DFT results

zinc-blende CSi, zinc on the silicon site, net spin 3 μB at charge +1 and 2 μB at charge 0 by r²SCAN => mass-weighted displacement ΔQ between the charge states (+1/0) 0.81 amu^½ Å, largest displacement of an atom between the charge states (+1/0) 0.07 Å
alpha-quartz SiO2 (space group P3221), vacancy of O next to interstitial H, net spin 0 μB at charge +3 and 1 μB at charge +2 by r²SCAN (remark: one charge is never the lowest (negative U); the pair isn't bound at some charges; an unsure charge correction) => mass-weighted displacement ΔQ between the charge states (+3/+2) 5.00 amu^½ Å, largest displacement of an atom between the charge states (+3/+2) 0.58 Å
cubic O3Y2, nitrogen on the oxygen site, net spin 1 μB at charge 0 and 0 μB at charge -1 by DD-r2SCAN => mass-weighted displacement ΔQ between the charge states (0/-1) 2.21 amu^½ Å, largest displacement of an atom between the charge states (0/-1) 0.12 Å
antiferrodistortive O3SrTi, cadmium on the titanium site, net spin 1 μB at charge +1 and 0 μB at charge 0, in a metastable form at charge 0 by DD-r2SCAN (remark: depends on the cell's size; may include a distortion of the host itself) => mass-weighted displacement ΔQ between the charge states (+1/0) 3.31 amu^½ Å, largest displacement of an atom between the charge states (+1/0) 0.39 Å